Calculated properties

* dilithium metasilicate (space group Cmc21, #36): r2SCAN formation energy -2.73 eV per atom; vs experiment: formation enthalpy -1648.1 kJ/mol (298 K)
* SmNi2As2 (space group P4/nmm): r2SCAN plasma energy (a) 4.3 eV, plasma energy (c) 3.2 eV